First-principles data

Crystal & Symmetry & Case & Theory & Remark & Formation energy from the elements [eV per atom] & experimental value \\
\hline
Y3Zn2Si4 & C2/m & - & DFT (PBEsol) & - & -0.74 & - \\
6H-PbI2 & P3m1 & sheet, 1 layer & r²SCAN+D3(BJ) & - & -0.93 & - \\
monoclinic As₂S₂Se & P2₁/c & 2D sheet, 1L & rVV10 & - & -0.06 & - \\
monoclinic Sb₆STe₈ & Cm & - & DFT-LDA & doubtful: it includes the strain energy of another functional's geometry & -0.12 & - \\
Cd2Pb2PAs3 & C2 & - & SevenNet-0 (machine-learned potential) & - & 0.06 & - \\
Y3GeTe2 & Immm & - & DFT-LDA & doubtful: it includes the strain energy of another functional's geometry & -1.36 & - \\
alpha-PbO2-type GeO₂ & Pbcn & - & SCAN & doubtful: it includes the strain energy of another functional's geometry & -1.82 & GeO2 (amorphous): formation enthalpy = -539.39 kJ/mol (298 K) \\
tetragonal ScAlV₂O₈ & I4̄m2 & - & SCAN & doubtful: it includes the strain energy of another functional's geometry & -2.92 & - \\
tetragonal RuRhNi₂Cu₈ & I4/mmm & - & DFT (r2SCAN) & doubtful: it includes the strain energy of another functional's geometry & 0.10 & - \\
WCoGe & P-62m & - & MACE-MPA-0 (machine-learned potential) & - & 0.01 & - \\
tetragonal Ni₆SnSe₂ & I4mm & - & hybrid DFT (HSE06) & doubtful: it includes the strain energy of another functional's geometry & -0.23 & - \\
tetragonal BaLa₃ & P4/mmm & - & PET-OMAD-S (machine-learned potential) & doubtful: it relaxed to a cell whose proportions differ from the given one's by over 8% & 0.10 & - \\